Computed values

[r2SCAN+rVV10] polar orthorhombic (Pca21) Hf0.5Zr0.5O2 with Gd on 6.25% of the cation sites, Ce on 3.12% of the cation sites and compensating vacancies on 1.56% of the O sites, stress-free, one quasi-random Zr15Hf14Gd2CeO63 cell, uniform polarization reversal through the tetragonal structure (remark: not checked against measurements): polarization reversal barrier = 46.8 meV per formula unit, ΔE between final and initial polarization states, E_final − E_initial, with dopants kept on their original sites = 29.6 meV per formula unit, Psp (half the switching charge along c) = 46.2 μC/cm²
[HSE06 on r2SCAN+rVV10 geometries] Pca2₁ HfO2 with 6.25% Ce on the cation sites, (001)-oriented film at 0% epitaxial strain, biaxial, one Hf30Ce2O64 special quasirandom structure, uniform switching through the Pbcm phase, oxygen ions passing through the cation planes (remark: not checked against measurements): polarization reversal barrier = 196.6 meV per formula unit
[LDA] Ca-doped polar orthorhombic (Pca2_1) Hf0.5Zr0.5O2 with Ca on 3.12% of cation sites, compensating vacancies on 1.56% and uncompensated vacancies on 1.56% of the O sites, zero stress, one Zr16Hf15CaO62 SQS supercell, best unconstrained minimum-energy path found for switching 32 f.u. (remark: not checked against measurements; the saddle is unconfirmed; a path that begins at a vacancy wasn't tried): polarization reversal barrier = 38.9 meV per formula unit
[HSE06 on r2SCAN+rVV10 geometries] Pca2₁ HfO2 with 6.25% Si on the cation sites, biaxially strained (-3%) (001) film, single Hf30Si2O64 SQS, coherent polarization reversal through the tetragonal structure (remark: not checked against measurements; the tetragonal structure is distorted): polarization reversal barrier = 94.0 meV per formula unit
[LDA] wurtzite GaN alloyed with La at 16.7% of the cation sites, (0001) thin film, in-plane biaxial strain +2%, one Ga40La8N48 quasirandom supercell, homogeneous ferroelectric switching along the path through the planar h-BN-like configuration (remark: not checked against measurements): polarization reversal barrier = 387.0 meV per formula unit, ΔE between final and initial polarization states, E_final − E_initial, with dopants kept on their original sites = 7.2 meV per formula unit, Psp (half the switching charge along c) = 113.8 μC/cm²
[HSE06 on r2SCAN+rVV10 geometries] orthorhombic Pca2₁ HfO2, (111) film at +2% in-plane biaxial strain, single-domain switching via the tetragonal structure (remark: not checked against measurements; the tetragonal structure is no minimum here, so the path may pass by others): polarization reversal barrier = 68.3 meV per formula unit
[PBEsol] wurtzite AlN alloyed with Er at 50% of the cation sites, zero stress, one Al24Er24N48 SQS supercell, best unconstrained minimum-energy path found for switching 48 f.u. (remark: not checked against measurements): polarization reversal barrier = 38.3 meV per formula unit
[PBEsol] wurtzite ZnO alloyed with Mg at 50% of the cation sites, (0001) film, in-plane biaxial strain -2%, a single quasi-random Zn24Mg24O48 configuration, best (lowest) unconstrained path found for reversing P in 48 f.u. (remark: not checked against measurements): polarization reversal barrier = 57.6 meV per formula unit
[HSE06 on r2SCAN+rVV10 geometries] polar orthorhombic (Pca21) HfO2 with Se on 6.25% of the anion sites, Hf32O60Se4 cell at zero stress, most favorable ferroelectric switching path found without constraints in 32 formula units (remark: not checked against measurements; the path passes a structure below both polar states): polarization reversal barrier = 7.6 meV per formula unit
[PBEsol] wurtzite Al0.67Sc0.33N alloyed with B at 16.7% of the cation sites, (0001) film, in-plane biaxial strain 0%, a single quasi-random Al24Sc16B8N48 configuration, best (lowest) unconstrained path found for reversing P in 48 f.u. (remark: not checked against measurements): polarization reversal barrier = 53.3 meV per formula unit
[r2SCAN] polar o-Hf0.5Zr0.5O2 co-doped on the cation sublattice with Y (3.12%) and Ta (3.12%), stress-free cell, one SQS of composition Hf15Zr15YTaO64, uniform +P to -P reversal, polar ↔ spacer layers (remark: not checked against measurements; another path to the same state is lower): polarization reversal barrier = 62.7 meV per formula unit
[HSE06 on r2SCAN+rVV10 geometries] Pca2₁ Hf0.5Zr0.5O2 with 6.25% Ga on cation sites, compensated by vacancies on 1.56% of O sites, (111) film, 0% biaxial strain, Hf15Zr15Ga2O63 SQS cell, homogeneous polarization switching with polar and spacer layers interchanged (remark: not checked against measurements): polarization reversal barrier = 39.5 meV per formula unit
[PBEsol] Pca2₁ Hf0.5Zr0.5O2 with 6.25% Y on cation sites, compensated by vacancies on 1.56% of O sites, (001) film, in-plane biaxial strain -3%, a single quasi-random Hf15Zr15Y2O63 configuration, best (lowest) unconstrained path found for reversing P in 32 f.u. (remark: not checked against measurements; the path passes a structure below both polar states): polarization reversal barrier = 24.2 meV per formula unit
[LDA] wz-AlN:Mg,Ti with 8.33% Mg and 8.33% Ti as percentages of all cation sites, (0001) thin film, in-plane biaxial strain -3%, one Al40Mg4Ti4N48 quasirandom supercell, homogeneous ferroelectric switching along the path through the planar h-BN-like configuration (remark: not checked against measurements): polarization reversal barrier = 538.6 meV per formula unit, ΔE between final and initial polarization states, E_final − E_initial, with dopants kept on their original sites = 5.6 meV per formula unit, Psp (half the switching charge along c) = 146.3 μC/cm²
[HSE06 on r2SCAN+rVV10 geometries] wurtzite GaN alloyed with B at 6.25% of the cation sites, zero pressure, single Ga45B3N48 SQS realization, uniform (no nucleation or domain walls) switching through the layered hexagonal structure (remark: not checked against measurements): polarization reversal barrier = 449.5 meV per formula unit
[r2SCAN+rVV10] wurtzite GaN alloyed with Sc at 16.7% of the cation sites, zero pressure, single Ga40Sc8N48 SQS realization, uniform (no nucleation or domain walls) switching through the layered hexagonal structure (remark: not checked against measurements): polarization reversal barrier = 335.9 meV per formula unit, ΔE between final and initial polarization states, E_final − E_initial, with dopants kept on their original sites = 0.3 meV per formula unit